Simulation summary

crystal; symmetry; theory; result
ZnAl2Se4; P-42m; DFT-r2SCAN; "abs(CQ) for Al 0.740 MHz; Al NQR frequency ν_NQR (highest line) 0.219 MHz; electric field gradient (EFG) Vzz at selenium nuclei -16.9 ×10²¹ V/m²; selenium electric field gradient (EFG) asymmetry parameter 0.29"
Ti5Nb2Pd; I4/mmm; DFT-r2SCAN; "abs(CQ) for Pd 13.8 MHz; Pd NQR frequency ν_NQR (highest line) 4.15 MHz"
Rb2CuF5; P4/mmm; DFT-r2SCAN; "abs(CQ) for Cu 45.5 MHz; Cu NQR frequency ν_NQR (highest line) 22.8 MHz"
ZrCu2Zn9; P6/mmm; DFT-r2SCAN; "abs(CQ) for Cu 6.96 MHz; Cu NQR frequency ν_NQR (highest line) 3.48 MHz"
NaYCoCl6; P-31c; r2SCAN+U+rVV10; "abs(CQ) for Cl 13.0 MHz; Cl NQR frequency ν_NQR (highest line) 7.02 MHz"
TaMoSi; P-62m; DFT-r2SCAN; "abs(CQ) for Mo 2.25 MHz; Mo NQR frequency ν_NQR (highest line) 0.615 MHz"
BaCo(PO4)2; R-3; r2SCAN+U; "abs(CQ) for Co 124 MHz; Co NQR frequency ν_NQR (highest line) 26.5 MHz; electric field gradient (EFG) Vzz at phosphorus nuclei -1.43 ×10²¹ V/m²; phosphorus electric field gradient (EFG) asymmetry parameter 0.00"
LaMgAgGe2; I-4m2; DFT-r2SCAN; "abs(CQ) for Ge 48.3 MHz; Ge NQR frequency ν_NQR (highest line) 7.76 MHz"
K2MnTe2; Ibam; r2SCAN+rVV10; "abs(CQ) for Mn 6.22 MHz; Mn NQR frequency ν_NQR (highest line) 1.80 MHz; electric field gradient (EFG) Vzz at tellurium nuclei -10.6 ×10²¹ V/m²; tellurium electric field gradient (EFG) asymmetry parameter 0.37"
KGaPu2Cl8; P2/m; r2SCAN+U; "abs(CQ) for Ga 11.7 MHz; Ga NQR frequency ν_NQR (highest line) 5.85 MHz"
TiCoNiRh; Pmmm; DFT-r2SCAN; "abs(CQ) for Co 24.0 MHz; Co NQR frequency ν_NQR (highest line) 5.13 MHz; electric field gradient (EFG) Vzz at nickel nuclei -1.90 ×10²¹ V/m²; nickel electric field gradient (EFG) asymmetry parameter 0.65; abs(CQ) for Ni 7.44 MHz; Ni NQR frequency ν_NQR (highest line) 3.98 MHz"
NbCuZn; I4mm; DFT-r2SCAN; "abs(CQ) for Cu 7.43 MHz; Cu NQR frequency ν_NQR (highest line) 3.72 MHz; electric field gradient (EFG) Vzz at zinc nuclei -1.75 ×10²¹ V/m²; zinc electric field gradient (EFG) asymmetry parameter 0.00; abs(CQ) for Zn 5.17 MHz; Zn NQR frequency ν_NQR (highest line) 1.55 MHz"
Cs2NbF6; P-3m1; DFT-r2SCAN; "abs(CQ) for Nb 78.9 MHz; Nb NQR frequency ν_NQR (highest line) 13.2 MHz; electric field gradient (EFG) Vzz at fluorine nuclei 4.57 ×10²¹ V/m²; fluorine electric field gradient (EFG) asymmetry parameter 0.73"
SrNiIrSn2; I-4m2; DFT-r2SCAN; "abs(CQ) for Ni 16.6 MHz; Ni NQR frequency ν_NQR (highest line) 8.28 MHz; electric field gradient (EFG) Vzz at tin nuclei -11.6 ×10²¹ V/m²; tin electric field gradient (EFG) asymmetry parameter 0.81"
Y3SbAs2; Immm; r2SCAN+rVV10; "abs(CQ) for As 12.7 MHz; As NQR frequency ν_NQR (highest line) 6.42 MHz"
Sc2Rh5AuB2; P4/mbm; DFT-r2SCAN; "abs(CQ) for B 0.552 MHz; B NQR frequency ν_NQR (highest line) 0.300 MHz"